Calculated properties

formula, space group, case, functional, calculated minimum vertical band gap [eV]
Y2ScInN4, I4/mmm, "(100) surface, 9.5 Å film", PBE0, 1.979